First-principles data

Calculations on Ba2AgUS5 [Cmc21] with r2SCAN+rVV10 shifted to the HSE06 gap yield a refractive index at long wavelengths of 2.50, an electronic permittivity of 6.23, a refractive index at 589 nm of 2.78, a birefringence at long wavelengths of 0.248, a birefringence at 589 nm of 0.373 and an onset of direct absorption at 1 per μm of 1.54 eV.